First-principles data

Nb8Na23O32 in P1 / r2SCAN / energy of formation: -2.4 eV per atom
Zr2AsN2 in C2/c / r2SCAN / energy of formation: -1.5 eV per atom
GaInS3 in R3m / r²SCAN+rVV10 / energy of formation: -0.8 eV per atom
ZrSe2 in P63/mmc / HSE06 / energy of formation: -1.5 eV per atom